{"compound": "KNa2Ag3P2", "space_group": "R-3m, No. 166", "system": "neutral point defect Na_i, relative to the pure elements, supercell of 32 atoms", "method": "PET-OMAD-S (machine-learned potential)", "formation energy [eV]": 0.65}
{"compound": "YPdZn", "space_group": "P31m, No. 157", "system": "point defect In_Zn, 1-in-9 replacement", "method": "HSE", "density of states within about 0.4 eV of the Fermi energy [states/eV per atom]": 0.550}